Task: estimate the HISS result for Ga substituting for Zn in ZnMn2Te4 (space group I41/amd) (1 in 4).
Answer: net spin moment of the cell 33 μB and largest spin moment on one atom 4.527 μB

Task: estimate the DFT-r2SCAN result for the Cd_{Sc} defect in strontium scandate (space group Fd3̄m, No. 227) (1 in every 8 substituted).
Answer: net spin moment of the cell 1 μB and largest spin moment on one atom 0.180 μB